## shorted metal-ferroelectric-metal structure of Pca2_1 Hf0.5Zr0.5O2(001) with O-terminated IrO2(100) as top and bottom electrodes, 8 cation planes thick, ordered alloy, rutile IrO2 strained to fit the film, abrupt single-domain model, polarization counted from cubic fluorite, with 1/2 O added for each outermost cation at its top interface, polarized toward the top interface, reached by spontaneous reversal from the opposite polarity
spin-polarized r²SCAN+rVV10 on geometries relaxed without spin results
remark: not checked against measurements; the reference film became distorted at an interface; includes any change in the interface's reconstruction
energy change from the stoichiometric interface (relative to O2 at 0 K, uncorrected, with the stoichiometric capacitor polarized the opposite way): -0.28 eV per O added

## ferroelectric orthorhombic (Pca2_1) Hf0.5Zr0.5O2(001) sandwiched between short-circuited Si-terminated CoSi2(001) electrodes, 8 cation planes thick, ordered alloy, fluorite-type CoSi2 strained to fit the film, abrupt single-domain model, polarization counted from cubic fluorite, with 1/2 O added for each outermost cation at its top interface, polarized toward the top interface
r²SCAN+rVV10 results
remark: not checked against measurements; the electrode is strained by up to 5.1%; includes any change in the interface's reconstruction
energy of the oxidized interface relative to the stoichiometric one (uncorrected, referenced to O2 at 0 K): -4.04 eV per O added

## shorted metal-ferroelectric-metal structure of Pca2_1 Hf0.5Zr0.5O2(001) with O-terminated RuO2(100) as top and bottom electrodes, 8 cation planes thick, ordered alloy, rutile RuO2 strained to fit the film, abrupt single-domain model, polarization counted from cubic fluorite, with 1/2 O added for each outermost cation at its top interface, polarized toward the top interface
r²SCAN+rVV10 results
remark: not checked against measurements; the reference film became distorted at an interface; includes any change in the interface's reconstruction
energy of the oxidized interface relative to the stoichiometric one (uncorrected, referenced to O2 at 0 K): -0.53 eV per O added

## a shorted capacitor of polar (Pca21) Hf0.5Zr0.5O2 (111) between Pt(111) electrodes, 6 cation planes thick, ordered alloy, fcc Pt strained to fit the film, abrupt single-domain model, polarization counted from cubic fluorite, with 1 O added for each outermost cation at its top interface, polarized away from the top interface
LDA on r²SCAN+rVV10 geometries results
remark: not checked against measurements; an electrode reconstructed; an energy is sensitive to the k-mesh; an electrode reconstructed in the reference capacitor; includes any change in the interface's reconstruction
energy of the oxidized interface relative to the stoichiometric one (uncorrected, referenced to O2 at 0 K): -0.98 eV per O added